{"formula": "clean anatase TiO2(101)", "case": "surface Ti atom (bonded to 5 O, and to N of the adsorbate; 0.6 Å below the adsorbate-free surface's top heavy atom; one of 3 alike) beside the adsorbed product of the step Ta(NMe2)5 → Ta(NMe2)4* + NMe2*, coverage 0.86 per nm²", "xc": "r2SCAN on r2SCAN+rVV10 geometries", "remark": "the product may have lower forms", "Bader charge of Ti (ground state) [e]": 2.28}